- Ga5N2PAs2 [#160]: r²SCAN calculated HOMO-LUMO gap 0.000 eV
- GaInPAs [#160], neutral P vacancy (VP) (site 2 of 4), 48-atom cell: PBEsol (remark: doubtful: the moment doesn't fit the electron count, so bands are partly filled on this k-mesh) calculated HOMO-LUMO gap 0.000 eV
- C [R-3m], P substituting for C (site 1 of 2), 1 in 64: r²SCAN calculated HOMO-LUMO gap 0.000 eV
- Fr2PdSe2 [Immm], P substituting for Se, 1 in 14: PBEsol calculated HOMO-LUMO gap 0.095 eV
- In2NP [#25], neutral In vacancy (VIn) (next to 4 P), 24-atom cell: HSE06 calculated HOMO-LUMO gap 0.000 eV
- In4Al3PAs6 [R3m], Hg substituting for In (site 1 of 4), 1 in 12: LDA calculated HOMO-LUMO gap 0.000 eV
- InGa5As3Sb3 [P1], Zn substituting for Ga (site 4 of 5), 1 in 20: LDA calculated HOMO-LUMO gap 0.000 eV
- SrBa2Cl6 [#189], substitutional S on the Cl site (SCl) (12-fold site), 8.33% S: DD-r2SCANH calculated HOMO-LUMO gap 3.757 eV, net spin magnetic moment per cell 1 μB, maximum spin magnetic moment on a single atom 0.518 μB
- Cu2ZnSnS4 [Pmn21], Pb substituting for Sn, 1 in 4: PBE0 calculated HOMO-LUMO gap 1.269 eV
- Al3In5As4Sb4 [#160], substitutional Ge on the Sb site (GeSb) (site 4 of 4), 1 in 12: r²SCAN calculated HOMO-LUMO gap 0.000 eV
- ZnSr2Te2F2 [#115], substitutional O on the F site (OF) (site 2 of 2), 1 in 8: r2SCAN0 calculated HOMO-LUMO gap 0.000 eV, net spin magnetic moment per cell 1 μB, maximum spin magnetic moment on a single atom 0.109 μB
- TiMgO3 [#2], neutral Ti vacancy (VTi), 30-atom cell: DD-RSH-CAM calculated HOMO-LUMO gap 2.564 eV, net spin magnetic moment per cell 4 μB, maximum spin magnetic moment on a single atom 1.364 μB
- In4Al3As6Sb [Cm], neutral As vacancy (site 3 of 6), 42-atom cell: N12-SX (remark: doubtful: the moment doesn't fit the electron count, so bands are partly filled on this k-mesh) calculated HOMO-LUMO gap 0.000 eV, net spin magnetic moment per cell 0.500 μB, maximum spin magnetic moment on a single atom 0.087 μB
- RbCl2 [#139], substitutional S on the Cl site (SCl) (6-fold site), 1 in 20: HSE06 calculated HOMO-LUMO gap 1.288 eV, net spin magnetic moment per cell 1 μB, maximum spin magnetic moment on a single atom 0.412 μB
- InCuCoNb [#216], substitutional Ga on the Co site (GaCo), 1 in 8: PBEsol calculated HOMO-LUMO gap 0.000 eV
- ordered In0.8Ga0.2N [#82], substitutional C on the N site (CN) (next to 4 In), 1 in 15: LDA calculated HOMO-LUMO gap 0.000 eV
- Ga8P3As5 [P2], neutral P vacancy (site 2 of 2), 32-atom cell: LDA calculated HOMO-LUMO gap 0.000 eV
- Cd3HgZn2Te6 [P3m1], neutral Cd vacancy (site 3 of 3), 36-atom cell: HSE06 calculated HOMO-LUMO gap 0.000 eV
- K4Na2AsBi [#187], substitutional Se on the As site (SeAs), 1 in 4: r²SCAN calculated HOMO-LUMO gap 0.000 eV
- IrCaNaH6 [#216], neutral Ir vacancy (VIr), 72-atom cell: HSE06 calculated HOMO-LUMO gap 0.000 eV
- wurtzite InSb [P63mc], Cd substituting for In, 12.5% Cd: r²SCAN calculated HOMO-LUMO gap 0.000 eV
- Al3GaIn4P8 [#6], neutral Al vacancy (VAl) (site 1 of 3), 32-atom cell: HSE06 calculated HOMO-LUMO gap 0.000 eV
- stannite ZnCu2GeTe4: PBEsol calculated HOMO-LUMO gap 0.000 eV, calculated largest energy gap near the Fermi level 0.243 eV
- hexagonal MnLiBO3, substitutional Pb on the Li site (PbLi), 1 in 6: HSE06 (remark: not the ground state) calculated HOMO-LUMO gap 1.526 eV, net spin magnetic moment per cell 29 μB, maximum spin magnetic moment on a single atom 4.372 μB
- Si2Te, neutral Si vacancy (VSi) (next to 2 Si and 2 Te) in a sheet, 24-atom cell: r2SCAN+SOC calculated HOMO-LUMO gap 0.000 eV
- Pb2Sn2SSe3 [P4mm], Bi substituting for Se (site 2 of 3), 1 in 12: mBJ calculated HOMO-LUMO gap 0.000 eV
- H2CuSeO5 [#2], substitutional S on the O site (SO) (site 5 of 5), 1 in 20: DD-r2SCANH calculated HOMO-LUMO gap 4.192 eV, net spin magnetic moment per cell 4 μB, maximum spin magnetic moment on a single atom 0.829 μB
- RbUO3 [Pm-3m], K substituting for Rb, 1 in 7: HSE06 calculated HOMO-LUMO gap 3.401 eV, net spin magnetic moment per cell 7 μB, maximum spin magnetic moment on a single atom 0.878 μB
- Ga3In3P5As [#6], substitutional Ge on the Ga site (GeGa) (site 1 of 3), 1 in 6: HSE06 calculated HOMO-LUMO gap 0.000 eV
- A-site-ordered perovskite Al4Mn3YO12, substitutional Ge on the Mn site (GeMn), 1 in 6: PBE0 (remark: not the ground state) calculated HOMO-LUMO gap 2.567 eV, net spin magnetic moment per cell 21 μB, maximum spin magnetic moment on a single atom 4.558 μB
- Pd8ON15 [P1], middle pair: PBEsol calculated HOMO-LUMO gap 0.000 eV
- CaAsN [P21/m]: SG4 calculated HOMO-LUMO gap 0.000 eV